First-principles data

r²SCAN gives Al6Si5 in R-3c (uniaxial [0001] strain of +2%, laterally clamped) a calculated smallest direct gap of 0.912 eV.
HSE predicts that PbCO3 in Pmmn (on the lattice of BaCO3) has a calculated smallest direct gap of 4.926 eV. Experiment gives unstrained PbCO3 (Pnma) a band gap of 4.4 eV.